Crystal  System  Functional  Remark  Result
initially clean InP(110) after adsorption of 5.4 Br atoms per nm²  1.47 nm^2 surface supercell  r2SCAN+rVV10  a rebuilt layer, which a real surface needn't reach; from a provisional projection  mean ICOHP of the intact back bonds to P before the modification (surface In bonded to 1 Br of the added atoms) -4.67 eV; mean ICOHP of the intact back bonds to P after the modification (surface In bonded to 1 Br of the added atoms) -4.36 eV
clean (0001) facet of α-Al2O3  etch step *AlF2 + HF(g) → *AlF2-F + H (on 1 O), where F is shared with Al (HF splitting its H-F bond; once the site has reacted with 2 HF), 1.37 nm^2 surface supercell  ωB97M-V//r2SCAN+rVV10  not checked against measurements  reaction energy (from the separated reactants to the product) -3.42 eV
rutile TiO2  O monovacancy, spin state with total moment 1 μB for defect charge +1 and 2 μB for defect charge 0  HSE06  depends on the cell's size  transition level above valence band (+1/0) 3.18 eV; transition level below conduction band (+1/0) 0.24 eV
bilayer of boron phosphide on WSSe (Se-W-S from the bottom) in AbA Cb stacking  site order bottom to top, uppercase = anion, coherently strained layers  optB86b-vdW  not checked against measurements  electrostatic potential step (vacuum above minus below) -497.1 mV; interlayer shear mode of rigid layers 29.0 cm-1; interlayer breathing mode of rigid layers 56.4 cm-1